Calculated properties

CsCl-type FeSi, substitutional Ag on the Fe site, 3.7% Ag-doped by LDA (remark: doubtful) => DOS within ~0.4 eV of E<sub>F</sub> 0.575 states/eV per atom
Sc4Pd2CuIn (space group R-3m) by optB88-vdW => DOS within ~0.4 eV of E<sub>F</sub> 0.797 states/eV per atom
Y2IrNi (space group P4/mmm), neutral Ir-on-Y antisite, 32-atom cell by TASK => DOS within ~0.4 eV of E<sub>F</sub> 0.586 states/eV per atom
PuH<sub>2</sub> (plutonium hydride) (space group Fm-3m, #225) by r2SCAN (remark: not the ground state) => DOS within ~0.4 eV of E<sub>F</sub> 1.024 states/eV per atom, spin polarisation in the vicinity of the Fermi level 82.95 %, largest single-site spin moment (m<sub>max</sub>) 4.580 Bohr magnetons